First-principles data

| Crystal | Space group | Case | Method | Remark | Substitution energy [eV] |
|---|---|---|---|---|---|
| N3Ti2Zr | I4/mmm, No. 139 | Hf_Ti center, 1 out of 10 | PET-OMat-S (machine-learned potential) | - | -0.22 |
| Ge2N8Si3Sn | Pm, No. 6 | Al_Si center (site 2 of 3), 1 out of 9 | PBEsol+D3(BJ) | doubtful: it includes the strain energy of another functional's geometry | 0.97 |
| tungstenite (S2W) | P63/mmc, No. 194 | Cr_W center, 1 out of 8 | rVV10 | doubtful | 0.57 |
| BiSb3Te6 | P1 | Cl substituting for Te (site 3 of 6), 1 in 18 | PET-OMat-S+D3(BJ) (machine-learned potential) | - | -1.13 |
| ZrTa2C3 | P-3m1 | Ti substituting for Zr, 1 in 4 | SevenNet-0 (machine-learned potential) | - | 0.10 |
| MoSe4Ti | P-6m2, No. 187 | As_Se center (next to 3 Mo), 1 out of 16 | rev-vdW-DF2 | doubtful: it includes the strain energy of another functional's geometry | 1.41 |
| C2HfSi | R3m, No. 160 | Nb_Hf center, ε_biaxial = +2.25%, strain plane (0001) in the ordered-cell basis, doping level 1/7 | PET-OMat-S (machine-learned potential) | - | 0.47 |
| AlInN2 | Cm, No. 8 | C_N center (next to 3 Al and 1 In), ε_biaxial = +1%, strain plane (10-10) in the ordered-cell basis, doping level 1/16 | GGA-PBEsol | - | 3.92 |